wurtzite gallium mononitride (P6<sub>3</sub>mc, No. 186), Au in an interstitial position, charge +2, spin 1/2, about Cs symmetry, nucleus: Ga with 4 N at 1.90 to 2.01 Å and 1 Ga at 2.73 Å, 5.69 Å from the atom with the most spin / HSE06 (remark: the sign means little, as η is near 1) / ⁶⁹Ga quadrupole coupling constant -31.3 MHz / EFG asymmetry parameter η 0.96